r2SCAN gives distrontium magnesium disilicate (Sr<sub>2</sub>MgSi<sub>2</sub>O<sub>7</sub>) (space group P-1) a theoretical minimum direct band gap of 5.54 eV.

r2SCAN predicts that ordered Rb<sub>0.5</sub>K<sub>0.5</sub>Sn (space group C2/c) has a formation energy of -0.36 eV/atom.